r²SCAN gives substitutional N on the O site in amorphous Ga-Zn-O (Ga:Zn = 1:2) (parent site O, CN = 3: Ga (1.77 Å), Zn (1.90 Å), Zn (1.96 Å)) (remark: a learned potential made the glass; not checked against measurements, and a related check on crystals missed; a single hole may be bound too weakly; one site in one model) an effective Hubbard correlation energy U of the defect of 0.31 eV.
optB88-vdW//rev-vdW-DF2 predicts that the reaction Cu(P(CH3)3)(Cp)* → Cu(Cp)* + P(CH3)3* on Al-terminated θ-CuAl2(001) precovered with 15.9 Al per nm² (1.83 nm² of surface per periodic cell) (remark: the same calculation in rev-vdW-DF2 missed its lab check on clean surfaces' barriers; an adsorbed state may be short-lived) has an E_a from the adsorbed reactant of 0.38 eV.
LAK on r2SCAN geometries gives an In atom (bonded to 6 O; 3.69 Å from the defect) at interstitial H (charge -1; as a hydroxyl; nearest metals In at 2.6 Å, In at 2.7 Å, In at 3.2 Å, In at 3.2 Å and In at 3.4 Å) in In-Zn-O in the amorphous phase (In:Zn at. ratio 1:1) (remark: such values missed their lab check, which had only other elements; a learned potential made the glass; it may ionize in a larger cell; metals trap two of the electrons, and in HSE06 such forms are almost never as stable as charge +1) a ¹¹⁵In quadrupolar coupling constant C_Q of -202 MHz.
r2SCAN-D4//ωB97X-D3(BJ) predicts that the gas-phase reaction of MoBr4 with (CH3)3CNH2 to form Mo((CH3)3CNH)Br3 by proton transfer and HBr elimination (remark: the same calculation in ωB97M-V missed its lab check on transition metals' reaction enthalpies) has a molar reaction enthalpy Δ_rH at T = 298 K of 20.0 kJ mol⁻¹.
a collision-limit estimate on PBE0-D3(BJ) gives the gas-phase reaction Bi(SiH3)3 → Bi(SiH3)2 + SiH3 (remark: not checked against measurements) a log10(k∞,max/s⁻¹) at 300 °C of -1.5 and a log10(k∞,max/s⁻¹) at 400 °C of 1.4.
rev-vdW-DF2 predicts that SiH3N(CH3)2* → SiH2N(CH3)2* + H* over Si-terminated tetragonal WSi2(112) in the presence of 9.6 CO per nm² (1.24 nm² of surface per periodic cell) (remark: the layer has a lower arrangement that the search missed; the barrier may be far too high, as the path may not begin at the reactant's lowest pose; the saddle has no imaginary mode on a rigid slab; the surface itself rearranges; counts from the reactant's rearranged layer; the search may have missed a lower arrangement of the layer; may include a further rebuilding of the surface; the layer is metastable) has a breaking Si-H bond distance at the TS of 2.26 Å, a total net Bader charge of the adsorbed species in the TS geometry of 0.03 e and a zero-point energy correction to the forward activation energy of -0.03 eV.
r2SCAN+rVV10 gives an As DB (backed by 2 Ga) near the Al2O3/GaAs(001) interface (As-terminated GaAs) (0.7 Å into the GaAs from interface 1, the upper As-terminated (001) face of GaAs against Al2O3, total charge 0, reaction: among the atoms of As• + NH3, a step that breaks As-As, Al-N and N-H and forms As-N, As-H and Al-N) (remark: one path at one site in one model; a more direct path may be much lower; not checked against measurements) a forward energy barrier of 2.57 eV and a reverse barrier of 1.81 eV.
rev-vdW-DF2 predicts that the band of the umbrella of CH3 bonded to C (3 modes per cell) at the reacting site after the step Si-H* + Hf(NEtMe)4 → Si-Hf(NEtMe)3* + HNEtMe on hydrogen-covered (100) face of Si0.5Ge0.5 (2×1 phase, one H bound to each dimer atom) (cell covering 1.2 square nanometres) (remark: not checked against measurements; one random arrangement of the alloy; the product may have lower forms) has an IR band intensity per simulation cell (electric field along the surface normal) of 3.3 km/mol.